DFT results

Co3NiMn4 (Im-3m) | optB88-vdW | density of states within about 0.2 eV of the Fermi level 0.795 states/eV per atom | spin polarisation near the Fermi level 61.92 % | largest spin moment on one atom 3.091 μB
Nb2GaAl3 (R-3m) | TM | density of states within about 0.2 eV of the Fermi level 0.585 states/eV per atom
Sr2Ir2GaSi (P4mm) | vdW-DF3-opt1 | density of states within about 0.2 eV of the Fermi level 0.489 states/eV per atom
TaPd4 (I4/m) | TASK | density of states within about 0.2 eV of the Fermi level 0.693 states/eV per atom
Y2Ni2Te (P-6m2) | DFT-PBEsol | density of states within about 0.2 eV of the Fermi level 1.194 states/eV per atom | shear modulus (Hill average) 28.78 GPa | Young's modulus (Hill average) 77.66 GPa | elastic constant C11 121.0 GPa | elastic constant C12 68.45 GPa | elastic constant C13 64.25 GPa
Au2In2Sb (P-3m1), -4.5% uniaxial strain along [11-20] | MS-B86bl | density of states within about 0.2 eV of the Fermi level 0.386 states/eV per atom
HfTiZnIn (P4mm) | DFT (LDA) | density of states within about 0.2 eV of the Fermi level 0.913 states/eV per atom | mean Fermi velocity 2.707 10⁵ m/s
A15 wolfram, -1.2% biaxial strain in the (110) plane | rMS-RPBEl | density of states within about 0.2 eV of the Fermi level 0.302 states/eV per atom